Calculated properties

Compound & Space group & Functional & Long-wavelength refractive index & Electronic dielectric constant & 589 nm refractive index & Birefringence Δn at long wavelengths & Birefringence (λ = 589 nm) & Abbe number \\
\hline
Ba2CoF6 & I4/mmm & r2SCAN+U shifted to the HSE06 gap & 1.58 & 2.49 & 1.59 & 0.004 & 0.005 & 80 \\
monoclinic MoNiO6Sr2 & P21/c, #14 & r2SCAN+U shifted to the HSE06 gap & 2.26 & 5.11 & 2.37 & 0.009 & 0.009 & 15 \\
rhombohedral Ba4O12Ti3Zr & R-3m, #166 & r2SCAN shifted to the HSE06 gap & 2.11 & 4.45 & 2.17 & 0.030 & 0.034 & 26 \\
YBi(BO3)2 & R-3 & r2SCAN shifted to the HSE06 gap & 1.93 & 3.72 & 1.97 & 0.070 & 0.077 & 33 \\